1. Cu3VO4 (copper(I) orthovanadate) (I-42m, #121): PBEsol with ACBN0's U's mean U of the most electronegative anion's p shell by ACBN0 5.3 eV